Computed values

compound; system; functional; remark; BE(O 1s) relative to E_vac of the surface prior to adsorption (single-line experimental calibration) [eV]; EB(O 1s) − EB(substrate O 1s) [eV]
hydroxylated monoclinic HfO2(-111), with 2.3 terminal OH and 2.3 bridging OH per nm²; "surface O atom (bonded to Hf, and to C of the adsorbate; 0.6 Å above the adsorbate-free surface's top heavy atom) beside intact adsorbed Cr(CO)6, coverage 0.76 per nm²"; PBEsol ΔSCF on r2SCAN+rVV10 geometries; "its lab check passed, but had no case like this; a bond of the surface opens; less sure, as electrons probably drifted into a level that the hole pulls down"; 536.64; 1.29